Simulation summary

According to DD-r2SCAN, nitrogen replacing oxygen (N_O) in HfO2 (space group Pca2_1) (most favourable atomic arrangement for each defect charge) (remark: its two charges lie on unlike sites or axes; not checked against measurements) has an E(0/-) - E_VBM of 2.46 eV, a pressure coefficient of the (0/-1) charge transition level with respect to the valence band edge of 6 meV/GPa and a ∂(E_CBM − ε(0/-1))/∂P of 5 meV/GPa.